inverse perovskite Sc$_{3}$AlC / hybrid DFT (HSE06) / calculated band gap: 0.00 eV
cubic cadmium peroxide (No. 205) / hybrid DFT (HSE06) / calculated band gap: 3.06 eV
Ge$_{2}$BiSbS$_{5}$ (No. 8), using the Ge$_{2}$BiSbSe$_{5}$ cell parameters / B1WC / calculated band gap: 1.17 eV
ordered PbSnSe$_{1.5}$Te$_{0.5}$ (No. 8) / HISS / calculated band gap: 0.63 eV